First-principles data

Calculations on tetragonal AlB2N2P (I-4m2) (+2.4% (001) biaxial strain, out-of-plane dimension fixed) with DFT-PBE yield an electron effective mass of 0.38 electron masses.
With DFT-PBEsol, we obtain for rhombohedral MgSiO3 (R-3c) (remark: doubtful) a hole mass (harmonic mean over directions) of 3.018 m_e.